Computed values

Within HSE, the (001) face of Ag2 Cd1 Se4 Sn1 (I-42m) (a half-occupied layer of Ag termination above 2 Se, from the bulk band edges) is found to have an electron affinity χ of 4.79 eV.

The (10-1) face of niobium dioxide (P2<sub>1</sub>/c) (O termination above O and Nb, from the bulk band edges) was studied in r²SCAN, where its electron affinity χ equals 4.73 eV.

The (001) face of C<sub>22</sub>H<sub>18</sub>CuLu<sub>2</sub>N<sub>2</sub>O<sub>18</sub> (P-1) (H (out of HO) termination above O (out of HO) and CO, from the bulk band edges) was studied in HSE, where its electron affinity χ equals 3.54 eV.

Within r²SCAN, the (001) face of Cr2 Ga1 K1 O8 (C2/m) (a half-occupied layer of K termination above O, from the bulk band edges) is found to have an electron affinity χ of 3.23 eV.

Within HSE, the (001) surface of BaMn2P2 (I4/mmm) (ending in half a plane of Ba over P, from the bulk band edges) (remark: The ionisation energy lies outside the usual range, so it may be wrong) is found to have an electron affinity χ of 0.41 eV.

The (001) face of Cd1 Cl3 H3 O1 (Pnma) (H termination above O, from the bulk band edges) was studied in r2SCAN+rVV10, where its electron affinity χ equals 2.64 eV.

Within HSE, the (101) face of Ag1 Ba1 F1 S1 (P4/nmm) (Ba termination above AgF, from the bulk band edges) is found to have an electron affinity χ of 0.94 eV.

Within r²SCAN, the (210) face of Hf1 Mg6 S8 (Fm-3m) (Mg<sub>2</sub>S<sub>2</sub> (out of Mg<sub>2</sub>HfS<sub>4</sub>) termination above Mg<sub>4</sub>S<sub>4</sub>, from the bulk band edges) is found to have an electron affinity χ of 3.20 eV.

Within r²SCAN, the (110) face of Ag1 Ga1 O4 Zn2 (I-42m) (O termination above 2 Zn, from the bulk band edges) is found to have an electron affinity χ of 5.62 eV.

The (001) surface of PrSc3(BO3)4 (C2/c) (ending in 2 O over Sc, from the bulk band edges) was studied in HSE (remark: 4f levels left out), where its electron affinity χ equals 1.53 eV.

Within r²SCAN, the (010) surface of ZnH2Se2O8 (P21/c) (ending in O (out of 3 O) over Se, 2 O (out of 3 O), O and ZnH, from the bulk band edges) is found to have an electron affinity χ of 6.21 eV.

The (10-1) face of La2 O6 Rh1 Sc1 (P2<sub>1</sub>/c) (2 O termination above O, from the bulk band edges) was studied in r²SCAN, where its electron affinity χ equals 2.40 eV.

The (100) face of ordered Mg<sub>0.6</sub>Hg<sub>0.4</sub>Se (I-4m2) (Mg<sub>3</sub>Hg<sub>2</sub>Se<sub>5</sub> termination above Mg<sub>3</sub>Hg<sub>2</sub>Se<sub>5</sub>, from the bulk band edges) was studied in r2SCAN+rVV10, where its electron affinity χ equals 4.85 eV.

The (-211) surface of AgCu3In4Te8 (P1) (ending in half a plane of Te over 2 Te, from the bulk band edges) was studied in r2SCAN+rVV10, where its electron affinity χ equals 4.45 eV.

Within r2SCAN+rVV10, a (100)-oriented surface of Ca3AsBr3 (Pm-3m) (outermost layer CaBr2, subsurface Ca2AsBr, from the bulk band edges) is found to have an electron affinity χ of 2.26 eV.

The (001) face of F8 Mg2 Pd1 (C2/m) (2 F termination above MgF<sub>2</sub>, from the bulk band edges) was studied in HSE, where its electron affinity χ equals 6.45 eV.